DFT results

formula & space group & system & theory & remark & energy difference ΔE with respect to the C2 arrangement having 100% dissimilar-atom pairs [meV/atom] \\
\hline
selenium monosulfide & P1 & P1 site ordering, fraction of unlike pairs = 67% & PET-MAD-S 1.6 (machine-learned potential) & doubtful: it includes the strain energy of another functional's geometry & -9.384 \\